A neutral Mg antisite on the Pd site (site 3 of 5) in tetragonal MgZr₃Pd₁₂ intermetallic (P4/mmm) (32-atom host supercell, chemical potentials taken from the elemental phases) was studied in r2SCAN+SOC (remark: doubtful: it includes the strain energy of another functional's geometry), where its ΔE_f equals 1.02 eV.